Crystal, Symmetry, Functional, Result
Au4Ge4Y3, Immm, r2SCAN, average Bader volume per Y atom 15.8 Å³; average Bader volume per Au atom 22.9 Å³; average Bader volume per Ge atom 20.5 Å³
Al6GaZn2, C2/m, r2SCAN, formation energy from the elements 0.10 eV atom⁻¹
Au4Ga2Zr3, C2/m, r2SCAN, bulk modulus 141 GPa
CoSbSe, P2/m, r2SCAN, saturation magnetisation μ_0M_s 0.041 T; spin polarisation at the Fermi level -14 %
Fe7Co2, P-3m1, r2SCAN, mean Bader charge on iron atoms 0.07 e; mean Bader charge on cobalt atoms -0.26 e
Cl8Mg3Mn, R-3m, r2SCAN+U+rVV10, magnesium electric field gradient (Vzz) 0.25 ×10²¹ V/m²; ηQ(Mg) 0.25; absolute value of eQV_zz/h at the magnesium nucleus 1.19 MHz; Mg NQR frequency ν_NQR (highest line) 0.353 MHz; manganese electric field gradient (Vzz) 0.93 ×10²¹ V/m²; ηQ(Mn) 0.01
NbNi5Sn5Ti4, R3m, r2SCAN, shear modulus μ 76.0 GPa; Young's modulus of elasticity 193 GPa; transverse contraction ratio 0.27; density 7.51 g/cc; bulk modulus under hydrostatic loading 141 GPa; universal anisotropy 0.02
CsKP2Pt, Cmcm, r2SCAN+rVV10, mean Bader charge on cesium atoms 0.74 e; mean Bader charge on potassium atoms 0.78 e; mean Bader charge on platinum atoms -0.44 e; mean Bader charge on phosphorus atoms -0.54 e
Al3CuLa, I4mm, r2SCAN, "abs. cross section per particle volume (small sphere in water, 400–700 nm) 13 μm²/μm³; abs. cross section per particle volume (small sphere in water, 700–1350 nm) 4.5 μm²/μm³"
La2Rh4Sn3, Cmce, r2SCAN, Drude plasma energy ħΩ_p 2.42 eV; Fermi-surface rms average of vF 2.86 ×10⁵ m/s; ρλ 25.9 ×10⁻¹⁶ Ω m²; minimum plasma frequency 2.09 eV; largest principal plasma frequency 2.64 eV; ρλ product along the best axis 22.8 ×10⁻¹⁶ Ω m²
FeRh2Cu2, R-3m, r2SCAN, net spin moment 0.99 Bohr magnetons per atom
Al4CuRhSr2, Amm2, r2SCAN, reflectance at a wavelength of 450 nm 43 %; reflectance at a wavelength of 550 nm 41 %; reflectance at a wavelength of 633 nm 57 %; reflectance at a wavelength of 650 nm 59 %